Computed values

| formula | space group | system | method | remark | result |
|---|---|---|---|---|---|
| Na2Cu2TeO6 | C2/m | neutral missing Na atom (v_Na), 33 atoms/cell | r²SCAN+rVV10 | - | net spin magnetisation per cell 1 μ_B; largest on-site spin moment 0.678 μ_B |
| AlSe | P-6m2 | P dopant on a Se site (P_Se) (site 2 of 2), 1 of 16 replaced | rev-vdW-DF2 | doubtful: the moment doesn't fit the electron count, so bands are partly filled on this k-mesh | net spin magnetisation per cell 0.555 μ_B; largest on-site spin moment 0.060 μ_B |
| ordered In0.5Al1.5O3 | R3 | neutral missing Al atom (v_Al) (site 2 of 3), 40 atoms/cell | RPBE+D3 | - | net spin magnetisation per cell 3 μ_B; largest on-site spin moment 0.235 μ_B |
| BaSrTi2O6 | P4mm | N dopant on an O site (N_O) (site 4 of 4), dopant: N, 8.33% | PBEsol | - | net spin magnetisation per cell 1 μ_B; largest on-site spin moment 0.406 μ_B |
| Si2CO6 | C2 | neutral H in an interstitial position (H_i), 36 atoms/cell | PBE+D4 | - | net spin magnetisation per cell 1 μ_B; largest on-site spin moment 0.415 μ_B |
| AgZn2InSe4 | P1 | Sn dopant on an In site (Sn_In), 1 of 4 replaced | r²SCAN | doubtful: the moment doesn't fit the electron count, so bands are partly filled on this k-mesh | net spin magnetisation per cell 0.833 μ_B; largest on-site spin moment 0.128 μ_B |
| Au2O3 | Fdd2 | N dopant on an O site (N_O) (2-fold site), 1 of 18 replaced | PBEsol | - | net spin magnetisation per cell 1 μ_B |
| GeSi2N4 | Imma | neutral missing Si atom (v_Si) (4-fold site), 56 atoms/cell | r²SCAN+D3(BJ) | - | net spin magnetisation per cell 3.952 μ_B; largest on-site spin moment 0.504 μ_B |